Calculations on La on Hf's site in a stack of amorphous HfO2 between Ti3AlC(001) electrodes (9.3 Å from the electrode's outer plane at interface 1, in the amorphous HfO2, at a site bonded to 7 O, 7.2×10¹³ per cm²) with DFT (r2SCAN) (remark: one site in one model; includes a wider rearrangement of the stack; far spins add noise; not checked against measurements) yield an energy to form the defect with electrons exchanged at the electrode Fermi level and atoms with dhcp lanthanum and hcp hafnium of 1.00 eV.
Calculations on interstitial O in a stack with an a-Al2O3 dielectric and W(110) top and bottom electrodes (1.5 Å from the electrode's outer plane at interface 2, 8.8×10¹³ per cm²) with hybrid DFT (HSE06) (remark: one site in one model; not checked against measurements) yield a defect formation energy for electrons exchanged with the electrode Fermi level, with respect to O2 molecules of -4.08 eV.
Calculations on interstitial N in a stack of amorphous HfO2 between TaN(001) electrodes (2.1 Å from the electrode's outer plane at interface 1, 8.0×10¹³ per cm²) with LAK (remark: one site in one model; not checked against measurements) yield a defect formation energy for electrons exchanged with the electrode Fermi level, with respect to N2 molecules of -2.85 eV.
With DFT (r2SCAN), we obtain for F on O's site in a stack of monoclinic HfO2(010) between TiN(001) electrodes with 7.5 more O per nm² (10.0 Å from the electrode's outer plane at interface 1, in the monoclinic HfO2, at a site bonded to 3 Hf, 9.4×10¹³ per cm²) (remark: one site in one model; not checked against measurements) a formation energy with E_F at the electrode Fermi level, relative to F2 and O2 molecules of -0.21 eV.
Calculations on substitutional La_Hf in a Mo(110)/m-HfO2(010)/Mo(110) stack with 5.6 excess O atoms per nm² (10.6 Å from the electrode's outer plane at interface 2, in the monoclinic HfO2, at a site bonded to 7 O, 9.4×10¹³ per cm²) with hybrid DFT (HSE06) (remark: one site in one model; a hybrid's energy for a metal is a doubtful reference; not checked against measurements) yield an energy to form the defect with electrons exchanged at the electrode Fermi level and atoms with dhcp lanthanum and hcp hafnium of 1.14 eV.
With DFT (r2SCAN), we obtain for H substituting for O in amorphous Al2O3 sandwiched between Mo(110) electrodes (0.9 Å from the electrode's outer plane at interface 1, at a site bonded to 1 Al + 3 Mo, 8.9×10¹³ per cm²) (remark: one site in one model; the defect moves or rebonds away from this site; includes a wider rearrangement of the stack; not checked against measurements) a formation energy with E_F at the electrode Fermi level, relative to H2 and O2 molecules of 3.70 eV.
Calculations on interstitial C in a stack of orthorhombic Hf0.5Zr0.5O2 between TiN(111) electrodes with 5.6 more O per nm² (1.4 Å from the electrode's outer plane at interface 1, 6.3×10¹³ per cm²) with DFT (r2SCAN) (remark: one site in one model; the defect moves or rebonds away from this site; not checked against measurements) yield a formation energy at the electrode's Fermi level (against graphite) of -1.03 eV.
With hybrid DFT (HSE06), we obtain for interstitial O in a stack of monoclinic ZrO2(010) between TiN(001) electrodes with 5.5 extra O per nm² (10.4 Å from the electrode's outer plane at interface 1, in the monoclinic ZrO2, 9.2×10¹³ per cm²) (remark: one site in one model; the defect moves or rebonds away from this site; a lone defect's would differ; only one void was searched; not checked against measurements) a defect formation energy for electrons exchanged with the electrode Fermi level, with respect to O2 molecules of -0.35 eV.
Calculations on interstitial H in a stack of amorphous SiO2 between Mo(110) electrodes with 1.8 more O per nm² (1.0 Å from the electrode's outer plane at interface 1, 8.9×10¹³ per cm²) with hybrid DFT (HSE06) (remark: one site in one model; not checked against measurements) yield a defect formation energy for electrons exchanged with the electrode Fermi level, with respect to H2 molecules of -0.77 eV.
With DFT (r2SCAN), we obtain for C replacing O in the TiN(001) / a-Al2O3 / TiN(001) stack (2.1 Å from the electrode's outer plane at interface 1, at a site bonded to 3 Al + 1 Ti, 8.6×10¹³ per cm²) (remark: one site in one model; includes a wider rearrangement of the stack; not checked against measurements) a formation energy for an electron chemical potential equal to the electrode Fermi level, using graphite and gas-phase O2 molecules as references of 6.35 eV.
Calculations on substitutional La_Hf in a W(110)/m-HfO2(010)/W(110) stack with 5.6 excess O atoms per nm² (10.6 Å from the electrode's outer plane at interface 2, in the monoclinic HfO2, at a site bonded to 7 O, 9.4×10¹³ per cm²) with LAK (remark: one site in one model; includes a wider rearrangement of the stack; not checked against measurements) yield an energy to form the defect with electrons exchanged at the electrode Fermi level and atoms with dhcp lanthanum and hcp hafnium of 1.62 eV.
Calculations on La on Si's site in a stack of amorphous SiO2 between TiN(001) electrodes with 1.7 more O per nm² (2.9 Å from the electrode's outer plane at interface 1, at a site bonded to 1 N + 3 O, 8.6×10¹³ per cm²) with LAK (remark: one site in one model; the defect moves or rebonds away from this site; not checked against measurements) yield a formation energy at the electrode's Fermi level (against double hcp La and Si) of -2.54 eV.